formula, system, method, "change in the cell's outward dipole (with the products adsorbed, from the surface before the step) [e Å]"
otherwise chlorine-terminated Si(001)-2×1 surface, "reaction SnCl2(g) → SnCl2* (addition to dangling bonds; the Sn atom bridges the two sites) at the two atoms of one dimer (bare Si and bare Si), 2.36 nm² supercell", r2SCAN+rVV10, -0.21